DFT results

Within harmonic transition-state theory on rev-vdW-DF2, the reaction AlF* → Al* + F* on Mo(321) (remark: this method missed its lab check on barriers) is found to have a log10 of the forward rate constant in s⁻¹ at 200 °C of 7.7, a log10 of the forward rate constant in s⁻¹ at 300 °C of 8.5, a log10 of the forward rate constant in s⁻¹ at 400 °C of 9.0, a log10 of the site-normalized backward rate constant in s⁻¹ at unit coverages, 300 °C of 7.4 and a log10 of the reactive sticking coefficient at 300 °C of 0.0.
Within LC-ωPBE-D3(BJ)/SMD//B3LYP-D4, the aqueous cleavage of the Si-H bond of Si(BH3⁻)(SiH3)(OH)-H (a cluster model of silicon with boron) by water (direct reaction in pure water with 3 more waters included explicitly, no intermediate adduct) (remark: this method missed its lab check) is found to have an activation free energy at 25 °C (largest rise from the reactants or any earlier minimum) of 148.3 kJ mol⁻¹ and a log10(k_Eyring/s⁻¹) per bond at 25 °C in pure water of -13.2.
Within r2SCAN+rVV10 with PBEsol's Born charges and ε∞, anatase TiO2 ((101) film at +1% biaxial strain, space group C2/m, the ideal anatase cell's axes, single domain at 0 K and fixed strain) (remark: this method missed its lab check) is found to have a mean static relative permittivity of 51.4, an out-of-plane static dielectric constant of 49.5, a static dielectric constant along a of 54.5, a static κ along the b axis of 71.4 and a static relative permittivity along the c axis of 28.4.
Within B3LYP-D4/C-PCM, Hf–O bond cleavage in Hf(OH)3-OHf(OH)3 (a cluster model of HfO2) by HF2⁻ in aqueous solution (1 further explicit water, etchant at 1 mol/L, a path on which the metal first binds the new group) (remark: this method missed its lab check; the metal has fewer neighbors than in many solids, so may react far more easily than its film; the metal may hold too few waters; with so few waters the separated reactants lie too high, so the etchant seems too reactive; ωB97M-V's barriers on metals are below measured ones; forms with a further bridge, which can be much lower, were left out) is found to have a free energy rise between the two structures that determine the ωB97M-V barrier (25 °C) of 51.8 kJ mol⁻¹.
Within HSE06 ΔSCF on r2SCAN+rVV10 geometries, an N atom (bonded to N, and to Zn of the surface) of intact adsorbed N2O on bare amorphous InGaZnO4 (coverage 0.86 per nm²) (remark: its lab check passed, but had no case like this; one small patch, and a learned potential made the glass; less sure, as electrons probably drifted into a level that the hole pulls down) is found to have a N 1s core-electron binding energy (CEBE) from the adsorbate-free substrate's vacuum level on a scale anchored to one measured line of 408.53 eV.
Within r2SCAN+rVV10, AlMe3 adsorbed on bare Si0.5Ge0.5(100), with buckled dimers (p(2×2)) (coverage 0.82 per nm², reacted: split into AlC2H6 (on Ge and Si) and CH3 (on Si), 1 Al-C bond opened) (remark: one random arrangement of the alloy) is found to have a net atomic (Bader) charge on the original adsorbate atoms of -0.03 e and an adsorption-induced vacuum level shift of -0.76 eV.
the reaction Ru(hfac)* + O* → Ru* + CF3C(O)2CHC(CF3)O* on Ru(0001) (hfac: hexafluoroacetylacetonate) was studied in r2SCAN+rVV10//rev-vdW-DF2 (remark: this method puts whole depositions too far uphill), where its reaction energy with each species adsorbed separately equals 1.25 eV.
Within HSE06-D3(BJ)//r2SCAN+rVV10, the reaction O-MoF5* + H2O → O-MoF4(OH)* + HF (co-reactant's ligand exchange; following O-H* + MoF6 → O-MoF5* + HF; the grafted Mo is bonded to one O of the surface) on hydroxylated α-Al2O3 substrate, (0001) face, bridging OH site density 15.3 nm⁻² (1.37 nm² surface cell) (remark: not checked against measurements; other bonds change too) is found to have an energy change on going from the separated reactants to the separated products of -0.57 eV and a desorption energy of the gaseous product of 0.02 eV.
the gas-phase dissociative electron attachment e⁻ + InMe(OH2) → InMe⁻ + H2O was studied in PBE0-D3(BJ)//ωB97X-D3(BJ) (remark: not checked against measurements), where its thermochemical onset at 0 K equals 0.00 eV.
Within r2SCAN+rVV10, ferroelectric orthorhombic (Pca2_1) Hf0.5Zr0.5O2(001) sandwiched between short-circuited Si-terminated WSi2(001) electrodes (8 cation planes thick, ordered alloy, tetragonal WSi2 strained to fit the film, abrupt single-domain model, polarization counted from cubic fluorite, polarized from bottom to top, with one O moved from the film's outermost layer into the electrode at the bottom interface, one per 53 Å², neutral cell, planes counted from the interface that the polarization points away from) (remark: not checked against measurements) is found to have an average Bader charge of the cations in cation plane 1 of 2.51 e, an average Bader charge of the cations in cation plane 2 of 2.67 e, an average Bader charge of the cations in cation plane 3 of 2.67 e, an average Bader charge of the cations in cation plane 4 of 2.67 e, an average Bader charge of the cations in cation plane 5 of 2.67 e and an average Bader charge of the cations in cation plane 6 of 2.67 e.
wurtzite AlN with 8.33% Li and 16.7% Ti on the cation sublattice (zero pressure, one Al36Ti8Li4N48 SQS, single-domain state) was studied in r²SCAN (remark: not checked against measurements), where its C11 equals 332 GPa, its C12 equals 131 GPa, its C13 equals 113 GPa, its C33 equals 261 GPa and its C44 equals 103 GPa.
The reaction Mo(CO)6 → Mo(CO)5* + CO on amorphous SiO2 with 4.1 OH per nm² (1.45 nm² cell, gas at 10 Pa) was studied in transition-state theory on r2SCAN+rVV10 (remark: this method missed its lab check on sticking probabilities; one patch of a glass that a learned potential made; the slab has a lower form), where its common logarithm of the net per-site reaction rate in s⁻¹ at 150 °C, competition from other reactions ignored equals -5.7, its common logarithm of the net per-site reaction rate in s⁻¹ at 250 °C, competition from other reactions ignored equals -4.7, its common logarithm of the net per-site reaction rate in s⁻¹ at 350 °C, competition from other reactions ignored equals -4.0 and its common logarithm of the net per-site reaction rate in s⁻¹ at 450 °C, competition from other reactions ignored equals -3.5.
O diffusing outward at the Al(111) surface (2.0 O atoms/nm², from the most stable subsurface site within 2.15 Å of the surface to the most stable surface site) was studied in RPBE + harmonic transition-state theory on rescaled rev-vdW-DF2 geometries and vibrations, where its log₁₀ rate constant (s⁻¹) at 200 °C equals 2.4, its log₁₀ rate constant (s⁻¹) at 300 °C equals 4.3 and its log₁₀ rate constant (s⁻¹) at 400 °C equals 5.6.
Within HSE, an As3≡Ga• dangling bond near the HfO2/GaAs(110) interface (0.9 Å into GaAs from interface 2, bottom GaAs (110) face / HfO2) (remark: one site in one model; this method failed its lab check on Si and SiC) is found to have an ε(0/-1) − E_VBM, a-HfO2 of 4.25 eV and an E_CBM(a-HfO2) − ε(0/-1) of 1.31 eV.
Within transition-state theory on optB88-vdW//r2SCAN+rVV10, (ethylcyclopentadienyl)(pyrrolyl)ruthenium adsorbed on amorphous HfO2 with 6.7 OH per 100 Å² of surface (supercell area 1.19 nm², p_gas = 10 Pa) (remark: not checked against measurements; one patch of a glass that a learned potential made) is found to have a base-10 logarithm of the equilibrium fractional coverage of the intact adsorbate at 250 °C, without reactions of 0.0.
V_O in amorphous In-Ga-Zn-O (In:Ga:Zn = 1:3:2 at. ratio) (average of 4 O sites with 3 nearest-neighbor Ga) was studied in HSE (remark: a learned potential made the glass; probably too shallow; leaves out levels buried in the valence band), where its filled Kohn-Sham defect level relative to the conduction band minimum, charge 0 equals -1.96 eV.